Calculated properties

Si(111) with one Br on each top Si atom, etch step F(g) → F (on the site's own Si), with none of the surface's bonds parted (the first reaction of F• near the Si-Si back bond of (*Si)3SiBr), 1.15 nm^2 surface supercell / r2SCAN+rVV10 (remark: its electronic state is in doubt) / zero-point correction to the reaction energy (from the separated reactants to the product): 0.05 eV